| Formula | Space group | Case | Method | Calculated band gap [eV] |
|---|---|---|---|---|
| RbCdP | P63/mmc | - | HSE06 | 0.8 |
| CdAg5 | F-43m | - | PBEsol | 0.0 |
| GaAl6P7 | R3m | lattice parameters set to GaAl6As7 values | PBEsol+D3(BJ) | 1.5 |
| GeSiS4 | I-4 | - | r2SCAN | 2.8 |